Calculated properties

NP-LaPtSn; DFT (r2SCAN); rms displacement at 298 K (Sn, a): 0.096 Å; rms displacement at 298 K (Sn, b): 0.082 Å; rms displacement at 298 K (Sn, c): 0.084 Å
MgZn2WO6 (R3); DFT (r2SCAN); rms displacement at 298 K (O, c): 0.086 Å; rms displacement at 298 K (O, perpendicular to c): 0.077 Å
BaZnOTe (P63mc); r2SCAN+rVV10; rms displacement at 298 K (Te, c): 0.114 Å; rms displacement at 298 K (Te, perpendicular to c): 0.109 Å
LaZnAsO (R-3m); DFT (r2SCAN); rms displacement at 298 K (La, c): 0.072 Å; rms displacement at 298 K (La, perpendicular to c): 0.072 Å; rms displacement at 298 K (Zn, c): 0.103 Å; rms displacement at 298 K (Zn, perpendicular to c): 0.098 Å; rms displacement at 298 K (As, c): 0.079 Å; rms displacement at 298 K (As, perpendicular to c): 0.084 Å
Sr2LaSbO6 (P21/c); DFT (r2SCAN); rms displacement at 298 K (Sb, a): 0.057 Å; rms displacement at 298 K (Sb, b): 0.056 Å; rms displacement at 298 K (Sb, c): 0.057 Å; rms displacement at 298 K (O, a): 0.097 Å; rms displacement at 298 K (O, b): 0.097 Å; rms displacement at 298 K (O, c): 0.099 Å
Ag₂GeF₆ (P2₁/c); DFT (r2SCAN); rms displacement at 298 K (Ag, a): 0.183 Å; rms displacement at 298 K (Ag, b): 0.205 Å; rms displacement at 298 K (Ag, c): 0.198 Å; rms displacement at 298 K (Ge, a): 0.165 Å; rms displacement at 298 K (Ge, b): 0.167 Å; rms displacement at 298 K (Ge, c): 0.167 Å
FeOF (Pnma); r2SCAN+U; rms displacement at 298 K (Fe, a): 0.078 Å; rms displacement at 298 K (Fe, b): 0.066 Å; rms displacement at 298 K (Fe, c): 0.084 Å; rms displacement at 298 K (O, a): 0.097 Å; rms displacement at 298 K (O, b): 0.074 Å; rms displacement at 298 K (O, c): 0.091 Å
Ni₂PdO₄ (Cmmm); r2SCAN+U; rms displacement at 298 K (O, a): 0.074 Å; rms displacement at 298 K (O, b): 0.071 Å; rms displacement at 298 K (O, c): 0.069 Å
Ba₃Sc₂MoO₉ (P-3m1); DFT (r2SCAN); rms displacement at 298 K (O, c): 0.089 Å; rms displacement at 298 K (O, perpendicular to c): 0.088 Å
Cu₂Mg₁₁O₁₃ (C2/m); DFT (r2SCAN); rms displacement at 298 K (Cu, a): 0.063 Å; rms displacement at 298 K (Cu, b): 0.063 Å; rms displacement at 298 K (Cu, c): 0.071 Å; rms displacement at 298 K (Mg, a): 0.066 Å; rms displacement at 298 K (Mg, b): 0.063 Å; rms displacement at 298 K (Mg, c): 0.066 Å
Sc₂Rh₄ZnGa (P4/mmm); DFT (r2SCAN); rms displacement at 298 K (Sc, c): 0.071 Å; rms displacement at 298 K (Sc, perpendicular to c): 0.071 Å; rms displacement at 298 K (Rh, c): 0.068 Å; rms displacement at 298 K (Rh, perpendicular to c): 0.068 Å; rms displacement at 298 K (Zn, c): 0.074 Å; rms displacement at 298 K (Zn, perpendicular to c): 0.075 Å
Rb₂NaRhH₆ (P-3m1); DFT (r2SCAN); rms displacement at 298 K (Rb, c): 0.194 Å; rms displacement at 298 K (Rb, perpendicular to c): 0.151 Å; rms displacement at 298 K (Na, c): 0.128 Å; rms displacement at 298 K (Na, perpendicular to c): 0.181 Å; rms displacement at 298 K (Rh, c): 0.123 Å; rms displacement at 298 K (Rh, perpendicular to c): 0.126 Å